H diffusion along the (112̄2)[11̄00] symmetric tilt grain boundary in hcp Ru | r²SCAN (remark: this method missed its lab check) | relative energy of substitutional H, referenced to the most stable H state there 1.94 eV | E(H_i) − E(most stable H state there) 0.00 eV